ωB97X-D3(BJ) run on gaseous AsH2(NCO)⁺, doublet, cation of: (isocyanato)arsine finished: Hirshfeld charge on the As atom = 0.66 e, Hirshfeld charge on each H atom = 0.10 e, Hirshfeld charge on the isocyanato ligand = 0.13 e, Hirshfeld spin population on the As atom = 0.62, Hirshfeld spin population on each H atom = 0.07, Hirshfeld spin population on the isocyanato ligand = 0.26
ωB97X-D3(BJ) run on gaseous AsH(vinyl), name: hydrido(vinyl)arsenic finished: Hirshfeld charge on the As atom = 0.10 e, Hirshfeld charge on the lone H on the central As = -0.03 e, Hirshfeld charge on the vinyl ligand = -0.07 e, Hirshfeld spin population on the As atom = 0.79, Hirshfeld spin population on the lone H on the central As = 0.02, Hirshfeld spin population on the vinyl ligand = 0.18
ωB97X-D3(BJ) run on gaseous AsMe2, name: dimethylarsenic finished: Hirshfeld charge on the As atom = 0.12 e, Hirshfeld charge on each methyl ligand = -0.06 e, Hirshfeld spin population on the As atom = 0.85, Hirshfeld spin population on each methyl ligand = 0.07
ωB97X-D3(BJ) run on gaseous AsF3⁺, doublet, cation of: arsenic trifluoride finished: Hirshfeld charge on the As atom = 1.04 e, Hirshfeld charge on each F atom = -0.01 e, Hirshfeld spin population on the As atom = 0.57, Hirshfeld spin population on each F atom = 0.14